Simulation summary

With CHGNet 0.3.0+D3(BJ) (machine-learned potential), we obtain for HfZr₂S₅Te (P1) (-1% biaxial strain in the (001) plane) a strain energy per atom of 1.084 meV atom⁻¹ and an average in-plane stress (tensile positive) of -0.731 GPa.
Calculations on Ca₂AuCu₄As₃ (P-4m2) (+2.4% biaxial strain in the (001) plane, other dimensions held) with PET-OMAD-S (machine-learned potential) yield a strain energy per atom of 9.931 meV atom⁻¹ and an average in-plane stress (tensile positive) of 3.630 GPa.